Simulation summary

compound & system & theory & quadrupole coupling eQVzz/h of ⁶⁹Ga [MHz] & net spin on the atom (in its Voronoi cell) [electrons] \\
\hline
gallium nitride & Au_Ga, charge -1, spin 1/2, about C3v symmetry, nucleus: Ga with 4 N at 1.92 to 1.96 Å, 3.21 Å from the atom with the most spin, mean of 3 alike & DD-PBE0 on HSE06 geometries & 8.65 & 0.000 \\